Computed values

full-Heusler HfNi2Sn (Fm-3m), (110) surface, 4.4 Å film; PBEsol; calculated VBM–CBM gap 0.00 eV [expt.: bulk HfNi2Sn (Heusler, Fm-3m): band gap = 0 eV (a metal, no gap)]
Rh2Ge (Pnma), (100) surface, 10.8 Å film; r2SCAN; avg. NN distance rNN 2.477 Å; z_max − z_min of the slab's atomic positions 10.23 Å; minimum interatomic distance 2.422 Å
Ga2Al3As3Sb2 (I-4m2); GAM; hole effective mass (harmonic mean over directions) 0.153 m_e
Ba4Mg4Bi2SbAsH4 (Pm); LDA; average electron effective mass 0.32 m_e
Sc3MoN4 (P2/c), neutral molybdenum vacancy, calculated in a cell of 32 atoms; LDA; density of states within about 0.4 eV of the Fermi energy 0.213 states/eV per atom
Mg2Sc3Pd4, thin film exposing the (0001) face, slab thickness of about 9 Å, indexed in the ordered cell, Sc atoms nearest the surface replaced with Hf; r2SCAN; WF 2.98 eV
V7Fe6(10-11) surface (R-3m), 4.0 Å thin film; PBEsol+SOC (remark: doubtful); WF 4.33 eV
TbB6 (terbium hexaboride) (Pm-3m); PBEsol; magnetic moment per atom 0.81 Bohr magnetons per atom
Zr5VRu4(101) surface (P4/mmm), 12.7 Å thin film; PBEsol; magnetic moment per atom 0.02 Bohr magnetons per atom
Sc2IrPt (P4/mmm), (110) surface, 6.8 Å film; r2SCAN; surface formation energy 1.61 J/m2
Nb3W2Mo3 (P-1); PBEsol (remark: doubtful: it relaxed to a cell whose proportions differ from the given one's by over 8%); wavenumber of the lowest-lying optical phonon at the Brillouin zone centre (negative if imaginary) 97.05 cm-1
Rb3As2 (C2/c); PBEsol; density of states within about 0.4 eV of the Fermi energy 0.821 states/eV per atom